Calculated properties

We ran LDA on monoclinic SbSe (#12) and found that its formation energy is -0.13 eV per atom.

We ran PET-MAD-S 1.6 (machine-learned potential) on monoclinic Sr5N2SeS (#8) and found that its formation energy is -1.43 eV per atom.

We ran HSE06 on monoclinic cesium tin zinc telluride Cs2SnZn2Te4 (#12) and found that its formation energy is -0.76 eV per atom.

When BaSrY2F10 (C2/m) is calculated with PBEsol, the formation energy is -3.99 eV per atom.

When Sb2Te2Se (Cm) is calculated with BEEF-vdW, the formation energy is -0.17 eV per atom.

When MgIn4GaO8 (R3m) is calculated with HSE06 (remark: doubtful: it includes the strain energy of another functional's geometry), the formation energy is -1.75 eV per atom.

When orthorhombic Si3Ge2C (#36) is calculated with HSE06, the formation energy is 0.09 eV per atom.

When monoclinic intermetallic Ni2CuAl4 (#12) is calculated with r²SCAN, the formation energy is -0.45 eV per atom.

We ran PBEsol on tetragonal Ga2GeTe (#122) and found that its formation energy is -0.16 eV per atom.

When rhombohedral Ge5Si4C (#160) is calculated with mBEEF (remark: doubtful: it includes the strain energy of another functional's geometry), the formation energy is 0.27 eV per atom.

We ran PBEsol on trigonal intermetallic La10ZnAgPb6 (#162) and found that its formation energy is -0.54 eV per atom.

We ran GAM on monoclinic PtSnZrSe3Te3 (#8) (remark: doubtful: it includes the strain energy of another functional's geometry) and found that its formation energy is -0.22 eV per atom.

When orthorhombic intermetallic Ba4MgZnBi4 (#23) is calculated with HSE06, the formation energy is -0.95 eV per atom.

When rhombohedral tantalum niobium carbide Ta7NbC8 (#166) is calculated with HSE06, the formation energy is -0.74 eV per atom.

When tetragonal intermetallic Nb3Ni2 (#139) is calculated with AM05 (remark: doubtful: it includes the strain energy of another functional's geometry), the formation energy is -0.10 eV per atom.

We ran LDA on Pd3Au7 (C2/m) (remark: doubtful: it includes the strain energy of another functional's geometry) and found that its formation energy is -0.04 eV per atom.